Computed values

Task: estimate the r2SCAN+D4 result for ZnInGaTe4 in I-4, No. 82 (remark: doubtful).
Answer: relative permittivity ε_r (electronic contribution, averaged over directions) 8.956 and orientationally averaged refractive index in the long-wavelength limit 2.993

Task: estimate the r2SCAN+D3(BJ) result for Zn2HgAsI3 in Pm, No. 6 (remark: doubtful).
Answer: relative permittivity ε_r (electronic contribution, averaged over directions) 5.879 and orientationally averaged refractive index in the long-wavelength limit 2.425

Task: estimate the SG4 result for Ba2TaNbO7 in Cm.
Answer: relative permittivity ε_r (electronic contribution, averaged over directions) 3.203 and orientationally averaged refractive index in the long-wavelength limit 1.790

Q: What does DFT-LDA give for CuGaCl4 in I-4?
A: The relative permittivity ε_r (electronic contribution, averaged over directions) is 3.403, the orientationally averaged refractive index in the long-wavelength limit is 1.845 and the birefringence (n_e − n_o) is 0.082.

Q: What does DFT (PBEsol) give for Ba2AgAuO4 in C2/m, No. 12 (remark: doubtful)?
A: The relative permittivity ε_r (electronic contribution, averaged over directions) is 7.670 and the orientationally averaged refractive index in the long-wavelength limit is 2.769.

Task: estimate the r2SCAN meta-GGA result for Mg4GeSe2S3 in Cm.
Answer: relative permittivity ε_r (electronic contribution, averaged over directions) 9.413 and orientationally averaged refractive index in the long-wavelength limit 3.068

Q: What does HLE16 give for Cs2AgAs in Cmcm?
A: The relative permittivity ε_r (electronic contribution, averaged over directions) is 5.187 and the orientationally averaged refractive index in the long-wavelength limit is 2.277.

Task: estimate the r2SCAN+D3(BJ) result for GaAl4P5 in I-4, No. 82 ((110) biaxial strain, ε = -0.5%).
Answer: relative permittivity ε_r (electronic contribution, averaged over directions) 7.694 and orientationally averaged refractive index in the long-wavelength limit 2.774